| crystal | space group | case | theory | remark | conduction band minimum below the vacuum level [eV] |
|---|---|---|---|---|---|
| SrSn2As2 | R-3m | (11-20) surface, 6.3 Å film | DFT (PBEsol) | - | 3.17 |
| Li2TeCl6 | #162 | two-dimensional structure, 2L | r2SCAN+D3(BJ) | - | 4.36 |
| RbCsBr2F2 (110) surface | #107 | 11.8 Å thick layer | DFT (LDA) | - | 3.47 |
| CuI | - | sheet | r2SCAN+D3(BJ)-ATM | - | 2.30 |
| Ga3As2Sb | P31m | (10-10) surface, 6.2 Å film | DFT (r2SCAN) | - | 4.49 |
| thallium astatide (TlAt) | #225 | (001)-oriented surface, 14.0 Å thick layer | HISS | - | 3.01 |
| VAgBaTe3 (100) surface | #11 | 7.8 Å thick layer | DFT (r2SCAN) | - | 4.55 |
| ZrTeS4 | - | Se_S (next to 2 Te and 1 Zr) in a sheet, on 1 of 48 sublattice sites | DFT (PBEsol) | - | 4.80 |
| hafnium molybdate (HfMo2O8) | - | V_Mo^0 in a sheet, 33-atom supercell | TASK | doubtful | 6.96 |
| InBP2 | P3m1 | (11-20) surface, 7.2 Å film | DFT (PBEsol) | - | 4.24 |
| AlPSiS | - | Si_Al^0 in a sheet, 48-atom supercell | HSE12s | doubtful | 4.29 |
| AlIn2Se3 | P1 | sheet, 2 layers | r2SCAN+D3(BJ) | - | 3.94 |